1. Al1 Fe8 Nb1 Ta2 (space group P3m1): r²SCAN PDOS(EF) of tantalum 5d orbitals per eV per atom of Ta 0.78, PDOS(EF) of niobium 4d orbitals per eV per atom of Nb 1.41, PDOS(EF) of iron 3d orbitals per eV per atom of Fe 0.52, PDOS(EF) of aluminum 3p orbitals per eV per atom of Al 0.22